| Compound | Case | Functional | Remark | C_Q(¹⁷O) [MHz] | Electric-field-gradient (EFG) asymmetry η |
|---|---|---|---|---|---|
| InGaZnO4 in a low-density amorphous state at 5.53 g/cm³ | O atom (bonded to 1 In, 1 Ga and 1 Zn; to 2 In, 1 Ga and 1 Zn without the defect; 1.72 Å from the defect) at an O vacancy (charge +2; the missing O was bonded to 2 Ga and 1 Zn; nearest metals Ga at 1.8 Å, Zn at 2.0 Å, Ga at 2.1 Å, Ga at 3.3 Å and Ga at 3.7 Å) | DFT-r2SCAN | such values missed their lab check; a learned potential made the glass | 5.40 | 0.71 |